Simulation summary

monoclinic hafnium(IV) oxide, pair made of Mg substituting for Hf and Ta substituting for Hf (MgHf–TaHf), charge 0, spin 1/2, about C1 symmetry, nucleus: O with 3 Hf at 2.04 to 2.18 Å, 2.73 Å from the atom with the most spin / r²SCAN on HSE06 geometries (remark: this charge is never the stable one; in a test radical the isotropic part was over 25% off the all-electron value) / ¹⁷O hyperfine coupling (A_xx + A_yy + A_zz)/3 -12.4 MHz / axial component of the ¹⁷O hyperfine tensor, (A∥ − A_iso)/2 -10.0 MHz
theta-Al2O3 (space group C2/m), F on O's site next to Mg on Al's site, charge +1, spin 1/2, on the O site with 3 Al at a mean 1.83 Å and the Al site with 6 O at a mean 1.93 Å, about C1 symmetry, nucleus: O with 3 Al at 1.76 to 1.89 Å, 2.95 Å from the atom with the most spin / HSE06 (remark: HSE06, which gave the structure, may spread the hole too far) / ¹⁷O hyperfine coupling (A_xx + A_yy + A_zz)/3 -6.09 MHz / axial component of the ¹⁷O hyperfine tensor, (A∥ − A_iso)/2 -6.64 MHz / ¹⁷O nuclear quadrupole coupling e²Qq/h 2.42 MHz / quadrupolar asymmetry parameter η_Q 0.26 / local spin population from Voronoi analysis 0.036 electrons / local s-channel spin population (PAW-sphere projection) 0.001 electrons